r²SCAN gives Ac$_2$CFe$_2$Ge$_2$ [C2/m, #12] a volume of 21 Å³ per atom.